DFT results

Task: estimate the DFT-r2SCAN result for Ge2Mg3Sr (Pn-3m, cubic).
Answer: aggregate shear-wave velocity V_S 2.306 km s⁻¹ and Debye temperature Θ_D from the average sound velocity 259.1 K

Q: What does r²SCAN+rVV10 give for YMn2Si2 (Fmmm)?
A: The V/N is 15.7 Å³ per atom.